[DFT (r2SCAN)] amorphous oxide of In and Ga in the atomic ratio 1:5, Ga atom (bonded to 4 O; 3.42 Å from the defect) at an O vacancy holding one H (charge +1; as H on metal; the missing O was bonded to 3 Ga; nearest metals Ga at 1.9 Å, Ga at 2.2 Å, Ga at 2.5 Å, Ga at 3.4 Å and Ga at 3.4 Å) (remark: such values missed their lab check; a learned potential made the glass; includes a lasting rearrangement of the glass): ⁷¹Ga QCC (C_Q) = 22.6 MHz, asymmetry ηQ of the quadrupole coupling tensor = 0.72
[PBEsol on rescaled r2SCAN geometries] one sulfur atom introduced into the amorphous W2N structure, mean over cells, without zero-point energy (remark: not checked against measurements; the glass itself settled at a saddle, which makes this unsure; a cell of the glass isn't fully settled; the settled glass's own saddles weren't calculated, which makes the barrier unsure; an unconverged hop may be higher; leaves out a cell with no converged saddle; for H in metallic glasses such barriers are mostly above the measured ones; a learned potential made the glass): energy barrier to permeation per permeating atom measured from gas-phase S2 (S = 1) = 1.65 eV
[hybrid DFT (HSE06)] zinc-blende gallium monoarsenide in F-43m, complex of an interstitial H atom and S at the As position (H_i–S_As), charge +1, spin 1/2, about C3v symmetry, nucleus: As with 4 Ga at 2.42 to 2.45 Å, 4.57 Å from the atom with the most spin, mean of 3 alike (remark: this charge is never the stable one; the isotropic part lacks core polarization; in a test radical the isotropic part was over 25% off the all-electron value): isotropic hyperfine coupling to arsenic-75 = 23.1 MHz, axial hyperfine interaction parameter b for ⁷⁵As (where A∥ = a + 2b) = 14.0 MHz
[optB88-vdW//rev-vdW-DF2] *N2O → *NO + *N on Mo(110) predosed with oxygen to 10.7 atoms nm⁻², 1.12 nm² cell (remark: the same calculation in rev-vdW-DF2 missed its lab check on clean surfaces' barriers; the layer has a lower arrangement that the search missed; the barrier may be far too high, as the path may not begin at the reactant's lowest pose; the layer rearranges into a higher form than its reference, and a lower one may exist; the barrier may be far too high, as the top wasn't joined to the reactant; no saddle, as the path falls straight to the products): barrier along the proposed path, relative to the gas-phase reactant = -0.99 eV
[PBE0-D3(BJ)/SMD//B3LYP-D4 with 12 explicit outer waters] acid dissociation [Ag(C5H7O2)(H2O)2] ⇌ [Ag(C5H7O2)(OH)]⁻ + H2O + H⁺ in aqueous solution, ligand, in any protonation state: acetylacetonate (remark: the same calculation in ωB97M-V/SMD missed its lab check; the method's mean absolute error on like measurements is 2.2 log units): acidity constant pK_a at 25 °C = 8.6
[r2SCAN ΔSCF] zinc-blende aluminium arsenide, complex of an interstitial H atom and a vacancy on the As sublattice (H_i–V_As), charge +2, atom: As with 4 Al at 2.40 to 2.50 Å, 4.0 Å from the defect (remark: such values missed their lab check; one k-point can split like atoms by about 0.3 eV): As 3d BE shift vs. pristine crystal = 0.80 eV, initial-state component of the arsenic 3d XPS chemical shift, referenced to the defect-free host = 0.82 eV, ΔEB(As 3d) due to final-state effects (vs. the pristine host) = -0.02 eV
[RPBE on r2SCAN geometries] trigonal divanadium nitride in P-31m, Ga impurity, rich limits set by the pure elements or spontaneous vacancies, ignoring other compounds (remark: not checked against measurements): activation energy for interstitial diffusion at equilibrium under V-rich conditions, referenced to the most stable site = 4.04 eV, activation energy for interstitial diffusion at equilibrium under N-rich conditions, referenced to the most stable site = 5.31 eV
[r2SCAN+rVV10] amorphous InGaZnO4 with 6.9 OH per nm², surface O atom (bonded to H, and to Zr of the adsorbate; accepting an H bond from O, donating an H bond to O; 1.5 Å below the adsorbate-free surface's top heavy atom) beside the adsorbed product of the step O-H* + O-Zr(NMe2)3* → (O)2Zr(NMe2)2* + HNMe2 (earlier: Zr(NMe2)4 binds at O-H and loses NMe2 as HNMe2), coverage 0.86 per nm² (remark: one small patch, and a learned potential made the glass; the surface is metastable, as it has a lower form; the product may have lower forms): length of the O–H bond = 0.97 Å, distance from surface O to the bonded Zr atom of the adsorbate = 2.03 Å, H···O distance of the donated hydrogen bond = 1.88 Å, H···A distance as acceptor A in O–H···A = 1.91 Å
[DFT (PBEsol)] hexagonal tungsten monocarbide in P-6m2, WC-type structure, under a constant hydrostatic pressure of 4 GPa, in shear on (0001) along [1-100], other stresses relaxed, stress and strain counted from the hydrostatic state (remark: not checked against measurements): ideal shear strength τ_max (first peak of true stress vs. strain) = 38.3 GPa, critical engineering shear strain at the stress peak = 15.8 %
[DFT (PBEsol)] Ir in Fm-3m, randomly placed Mg atoms on Ir sites, 2.9 per 100 lattice sites: N(EF) = 0.88 states/(eV atom)
[DFT (PBEsol)] hexagonal cobalt metal in P6_3/mmc, in shear on (0001) along [2-1-10], other stresses relaxed: strain energy at 1.4% shear strain = 0.7 meV per atom, strain energy at 3.5% shear strain = 4.4 meV per atom, strain energy at 7% shear strain = 17.1 meV per atom, strain energy at 10.5% shear strain = 36.2 meV per atom
[r2SCAN+rVV10 on rescaled r2SCAN geometries] tetragonal moly disilicide in I4/mmm, interstitial B atom (B_i), under 1 bar each of B2H6 and H2, if no compound forms (remark: not checked against measurements): log₁₀ solubility of B (B/host atomic ratio) at 100 °C = -21.1, log₁₀ solubility of B (B/host atomic ratio) at 400 °C = -9.5, log₁₀ solubility of B (B/host atomic ratio) at 800 °C = -4.0
[binary-encounter-Bethe (BEB) theory on G0W0 levels//ωB97X-D3(BJ)] gaseous TeO2Br, name: bromodioxotellurium (remark: not checked against measurements): Maxwellian electron-impact ionization rate coefficient at Te = 2 eV = 2e-16 m³/s, Maxwellian electron-impact ionization rate coefficient at Te = 3 eV = 2e-15 m³/s, Maxwellian electron-impact ionization rate coefficient at Te = 5 eV = 1.4e-14 m³/s, Maxwellian electron-impact ionization rate coefficient at Te = 10 eV = 7.6e-14 m³/s
[r2SCAN on r2SCAN+rVV10 geometries] bare bixbyite In2O3(111), surface O atom (bonded to 3 In, and to Xe of the adsorbate; 0.1 Å above the adsorbate-free surface's top heavy atom) beside reacted XeF2 (split into FXe (on O) and F (on In)), coverage 0.56 per nm² (remark: other products may be lower): atoms-in-molecules (AIM) charge on O in the ground state = -1.12 e, QTAIM charge of O in the presence of the core hole, including the hole's charge = -0.75 e
[CCSD(T)//ωB97X-D3(BJ)] the gas-phase protolysis SiBr2(OH)2 + H2O → SiBr(OH)3 + HBr: ΔH_rxn at 298 K = -29.6 kJ/mol
[G0W0@ωB97X-D3(BJ)//ωB97X-D3(BJ)] gaseous InMe(OH), name: hydroxo(methyl)indium (remark: not checked against measurements): binding energy of the occupied level numbered 13 from the HOMO, degenerate sets counted once = 29.2 eV
[LC-ωPBE-D3(BJ)/SMD//B3LYP-D4] rupture of the Si-N bond of Si(OH)3-NHSi(OH)3 (cluster model of silicon nitride) in aqueous solution by the anion HO2⁻ with its O-O bond kept, 3 further explicit waters, etchant at 1 mol/L, associative path (remark: this method missed its lab check; the change with temperature is unreliable; ωB97M-V's Si-N barriers are far below those from measured etch rates): log10 of the per-bond transition state theory rate in s⁻¹ at 80 °C in 1 M etchant = 6.1
[DFT (r2SCAN)] ordered Hf0.5Zr0.5O2 in Pc, complex of an interstitial H atom and La at the Zr position (H_i–La_Zr), polar orthorhombic phase, Hf and Zr in alternate (001) planes, charge 0, C1 symmetry: hydrogen–oxygen bond distance in the defect center = 0.972 Å, H···A distance (A = nearest acceptor faced by the defect H, here O) = 1.911 Å, net μ_spin = 0 μB
[optB88-vdW//rev-vdW-DF2] the reaction SiHCl3* → SiCl3* + H* on Si-terminated Mo3Si(110) precovered with 11.8 N per nm², 1.35 nm² cell (remark: not checked against measurements; the surface itself rearranges; the layer rearranges into a lower form than its reference; the layer rearranges into a higher form than its reference, and a lower one may exist; the layer has a lower arrangement that the search missed; may include a further rebuilding of the surface): ΔE of reaction with adsorbates at infinite separation = -1.53 eV
[r2SCAN with semicore states] amorphous oxide of In and Zn in the atomic ratio 1:2, 84 O atoms, defect-free, quenched sample 3 (remark: such values missed their lab check; a learned potential made the glass): mean absolute C_Q(¹⁷O) (all sites) = 2.21 MHz, site-averaged magnitude of the ¹⁷O NMR quadrupolar coupling C_Q (3 sites with 3 metal atoms in the first coordination shell) = 3.97 MHz, site-averaged magnitude of the ¹⁷O NMR quadrupolar coupling C_Q (76 sites with 4 metal atoms in the first coordination shell) = 2.13 MHz, site-averaged magnitude of the ¹⁷O NMR quadrupolar coupling C_Q (5 sites with 5 metal atoms in the first coordination shell) = 2.28 MHz
[hybrid DFT (HSE06)] HfO2 in Pca21, C on O's site next to Zr on Hf's site, charge -1, spin 1/2, on the O site with 4 Hf at a mean 2.18 Å, about C1 symmetry, nucleus: Zr with 6 O at 2.05 to 2.29 Å and 1 C at 2.19 Å, part of the defect, 2.19 Å from the atom with the most spin (remark: this charge is never the stable one; the electron may be partly the host's own): f-orbital spin population in the atom's PAW sphere = 0.001 electrons
[HSE06 on r2SCAN+rVV10 geometries] polar orthorhombic (Pca21) HfO2 with Sc on 3.12% of the cation sites and P on 3.12% of the cation sites, stress-free, one quasi-random Hf30ScPO64 cell (remark: not checked against measurements): calculated electronic band gap (counting any defect levels) = 5.90 eV
[HSE06+D3(BJ)] V_O near the a-Al2O3/1L-WSe2 interface, 4.1 Å into the amorphous Al2O3 from interface 1, at a site bonded to 4 Al (remark: one site in one model): total spin magnetic moment (q = 0) = 0.00 μB, closest Al–Al distance across the vacancy at charge 0 = 2.59 Å
[LAK on r2SCAN geometries] amorphous InGaZnO_x (In/Ga/Zn molar ratio 10/1/1), O atom (bonded to 3 In; to 4 In without the defect; 2.92 Å from the defect) at interstitial H (charge +1; as a hydroxyl; nearest metals In at 2.8 Å, In at 2.9 Å, In at 2.9 Å, In at 3.0 Å and In at 3.0 Å) (remark: such values missed their lab check; a learned potential made the glass; includes a lasting rearrangement of the glass): ¹⁷O NMR quadrupolar coupling parameter C_Q = 4.95 MHz